Computed values

CaPt2AlSn (P4/nmm), +2% uniaxial strain along [110], other dimensions held
functional: CHGNet 0.3.0 (machine-learned potential)
total energy per atom referenced to zero strain: 1.906 meV/atom
σ (uniaxial, tension positive): 1.434 GPa

BaSbO₃ (C2/m), +0.75% uniaxial strain along [001]
functional: r²SCAN
total energy per atom referenced to zero strain: 0.391 meV/atom
σ (uniaxial, tension positive): 1.249 GPa

Mg4S2SeTe (P3m1), -1% biaxial strain in the (0001) plane
functional: MACE-MPA-0 (machine-learned potential)
total energy per atom referenced to zero strain: 1.222 meV/atom
mean biaxial stress (tension positive): -0.730 GPa

SnGe₄SiN₈ (Pm), +1.8% shear strain between [100] and [010]
functional: PBEsol
total energy per atom referenced to zero strain: 0.661 meV/atom
τ: 0.915 GPa

Nb₆Cr₂Sn (Imm2), +3% biaxial strain in the (001) plane, other dimensions held
functional: PET-MAD-S 1.6 (machine-learned potential)
total energy per atom referenced to zero strain: 29.18 meV/atom
mean biaxial stress (tension positive): 8.779 GPa

magnesium boronitride (P4/mmm), +2% biaxial strain in the (001) plane, other dimensions held
functional: LDA
total energy per atom referenced to zero strain: 7.298 meV/atom
mean biaxial stress (tension positive): 5.827 GPa

ordered GaTe₀.₅Se₀.₅ (Ima2), -1.5% biaxial strain in the (001) plane
functional: r²SCAN
total energy per atom referenced to zero strain: 2.271 meV/atom
mean biaxial stress (tension positive): -0.859 GPa

K₂NaGeOF₅ (I4mm), +1.5% biaxial strain in the (110) plane
functional: MACE-MPA-0+D3(BJ) (machine-learned potential)
total energy per atom referenced to zero strain: 1.690 meV/atom
mean biaxial stress (tension positive): 1.203 GPa

Mn₂Ga₃ (P3̄m1), -3.6% biaxial strain in the (0001) plane, other dimensions held
functional: PBEsol
total energy per atom referenced to zero strain: 43.77 meV/atom
mean biaxial stress (tension positive): -14.99 GPa

ZrSn2S4Se2 (Cm), +2.4% uniaxial strain along [010]
functional: rev-vdW-DF2
total energy per atom referenced to zero strain: 4.211 meV/atom
σ (uniaxial, tension positive): 2.309 GPa

Cs2TlCl5 (I4mm), +1.5% uniaxial strain along [110]
functional: PET-OMat-S (machine-learned potential)
total energy per atom referenced to zero strain: 0.099 meV/atom
σ (uniaxial, tension positive): 0.048 GPa

Nb2AlC MAX phase (P63/mmc), +1.2% uniaxial strain along [11-20]
functional: PET-MAD-S 1.6 (machine-learned potential)
total energy per atom referenced to zero strain: 1.581 meV/atom
σ (uniaxial, tension positive): 2.949 GPa

orthorhombic tricopper germanide, +2.4% uniaxial strain along [010]
functional: MACE-MPA-0 (machine-learned potential)
total energy per atom referenced to zero strain: 2.172 meV/atom
σ (uniaxial, tension positive): 2.126 GPa

Zr₄NiGaN₂ (P6̄m2), -1.5% biaxial strain in the (0001) plane
functional: MACE-MPA-0 (machine-learned potential)
total energy per atom referenced to zero strain: 5.041 meV/atom
mean biaxial stress (tension positive): -3.483 GPa

Ru4NiAl5 (C2/m), +3% uniaxial strain along [010], other dimensions held
functional: PET-MAD-S 1.6 (machine-learned potential)
total energy per atom referenced to zero strain: 12.25 meV/atom
σ (uniaxial, tension positive): 9.823 GPa

ordered Ti₀.₅Zr₀.₅O₂ (C2/m), -1.5% uniaxial strain along [001]
functional: rigid-ion Morse (force field)
total energy per atom referenced to zero strain: 1.851 meV/atom
σ (uniaxial, tension positive): -2.950 GPa